W2NbC2Si in No. 8 | DFT-PBEsol | DOS within ~0.2 eV of EF: 0.529 states/eV per atom | Hill shear modulus: 101.7 GPa | Young's modulus (Voigt–Reuss–Hill average): 268.6 GPa | direction-averaged Drude plasma frequency: 3.313 eV | direction-averaged ρλ: 14.07 10⁻¹⁶ Ω m² | Voigt-Reuss-Hill Poisson ratio ν_VRH: 0.321
Mg3TiRh4 in No. 123 | DFT-HSE06 | DOS within ~0.2 eV of EF: 0.290 states/eV per atom
Be5Hf in No. 191 | rMS-RPBEl | DOS within ~0.2 eV of EF: 0.249 states/eV per atom
RuCo2Ag in No. 156 | DFT-r2SCAN | DOS within ~0.2 eV of EF: 0.764 states/eV per atom | average Fermi velocity: 3.590 10⁵ m/s | degree of spin polarisation around EF: -26.69 % | maximum local spin moment: 1.995 Bohr magnetons
LaNiPdAs2 in No. 119 | DFT (LDA) | DOS within ~0.2 eV of EF: 0.383 states/eV per atom
Zn3ScS4 in No. 65 | vdW-DF-C09 | DOS within ~0.2 eV of EF: 0.344 states/eV per atom
Ir3Li in P4/mmm | v2-sregTM (remark: doubtful) | DOS within ~0.2 eV of EF: 0.678 states/eV per atom
Y2HfO3 in No. 139, on the lattice of Y2HfN3 | DFT-PBEsol | DOS within ~0.2 eV of EF: 0.454 states/eV per atom | direction-averaged Drude plasma frequency: 6.974 eV | Drude plasma frequency for light polarized in the basal plane: 7.615 eV | direction-averaged ρλ: 7.884 10⁻¹⁶ Ω m² | ab-plane ρ × λ: 6.741 10⁻¹⁶ Ω m² | ρλ along the c-axis: 11.93 10⁻¹⁶ Ω m²
MoB3 in R-3m, +1.6% biaxial strain in the (0001) plane | DFT-HSE06 | DOS within ~0.2 eV of EF: 0.096 states/eV per atom | strain-induced change in total energy: 8.795 meV/atom | mean in-plane stress σ∥ (positive = tensile): 9.639 GPa
VMnGa in I4mm, -0.75% uniaxial strain along [001] | MN15-L | DOS within ~0.2 eV of EF: 0.930 states/eV per atom | average Fermi velocity: 2.479 10⁵ m/s
Ta4Cr in R-3m | DFT-HSE06 | DOS within ~0.2 eV of EF: 0.806 states/eV per atom
SrAgO2 in No. 123 | AM05 | DOS within ~0.2 eV of EF: 0.160 states/eV per atom | average Fermi velocity: 8.067 10⁵ m/s | direction-averaged Drude plasma frequency: 4.437 eV | Drude plasma frequency for light polarized in the basal plane: 5.411 eV | unscreened plasma frequency along c: 0.704 eV | direction-averaged ρλ: 21.47 10⁻¹⁶ Ω m²
Ba2Rh in No. 225, on the lattice of Sr2Rh | WC+SOC | DOS within ~0.2 eV of EF: 0.719 states/eV per atom | average Fermi velocity: 4.511 10⁵ m/s
W2CoRh in Pmm2 | DFT-HSE06 | DOS within ~0.2 eV of EF: 0.615 states/eV per atom | average Fermi velocity: 5.398 10⁵ m/s
NiAl2 in No. 189, on the lattice of IrAl2 | DFT (LDA) | DOS within ~0.2 eV of EF: 0.383 states/eV per atom
Ti3Nb2Pd in No. 123 | BEEF-vdW | DOS within ~0.2 eV of EF: 1.357 states/eV per atom